Computed values

When B2 AuCd in No. 221 is calculated with PBEsol (remark: doubtful), the mean Fermi velocity is 15.31 10⁵ m/s.

We ran PBEsol on SnPdAg₂ in No. 156 (remark: doubtful) and found that its mean Fermi velocity is 7.855 10⁵ m/s.

When GaNiRuTi in No. 99 is calculated with PBEsol (remark: doubtful), the mean Fermi velocity is 3.615 10⁵ m/s.

We ran PBEsol on bcc gold and found that its mean Fermi velocity is 14.03 10⁵ m/s, its elastic constant C11 is 165.1 GPa, its elastic constant C12 is 175.1 GPa and its elastic constant C44 is 70.59 GPa.